First-principles data

Calculations on fluorine incorporated on the oxygen sublattice paired with silicon incorporated on the zirconium sublattice (F_{O}–Si_{Zr}) in monoclinic ZrO₂ (lowest-energy structure taken separately for each charge) with DD-r2SCAN (remark: its two charges lie on unlike sites or axes; not checked against measurements) yield a (-/+) CTL above the VBM of 5.23 eV, a pressure coefficient of the (+1/-1) transition level relative to the valence band maximum of 40 meV/GPa and a pressure coefficient of the energy separation from the (+1/-1) level up to the CBM of -38 meV/GPa.